Simulation summary

r²SCAN+D4 run on Ta2VO3(AsO4)3 [Cc, No. 9] finished: total magnetic moment per atom = 0.00 μB/atom
DFT-r2SCAN run on Ni5SiBi [I4/mmm, No. 139] (remark: the magnetic order is undecided) finished: total magnetic moment per atom = 0.09 μB/atom
r²SCAN+rVV10 run on stannite Cu2HgGeTe4 [I-42m] finished: total magnetic moment per atom = 0.00 μB/atom
DFT-r2SCAN run on Pa3Si [Pm-3m] finished: total magnetic moment per atom = 0.00 μB/atom
r²SCAN+rVV10 run on GaTi2VO8 [Pmma, No. 51] finished: total magnetic moment per atom = 0.00 μB/atom
DFT-r2SCAN run on CsSc4Se6 [C2/m] finished: total magnetic moment per atom = 0.00 μB/atom
r²SCAN+rVV10 run on K2Na3In4I9 [I4/mmm, No. 139] finished: total magnetic moment per atom = 0.00 μB/atom
DFT-r2SCAN run on TlLaCu6Al8O24 [Pm-3, No. 200] finished: total magnetic moment per atom = 0.00 μB/atom